Computed values

Sr2PdAg [P4/mmm], Mg substituting for Sr, 1 in 16 / HSE06 / ΔE_sub 0.25 eV